DFT results

Task: estimate the LAK on r2SCAN geometries result for a Ga atom (bonded to 5 O; 3.87 Å from the defect) at interstitial H (charge +1; as a hydroxyl; nearest metals Zn at 2.5 Å, In at 2.6 Å, Zn at 2.6 Å, In at 2.8 Å and In at 3.0 Å) in amorphous InGaZnO$_{4}$ with a low mass density of 4.75 g cm⁻³ (remark: such values missed their lab check; a learned potential made the glass).
Answer: ⁷¹Ga C_Q 7.1 MHz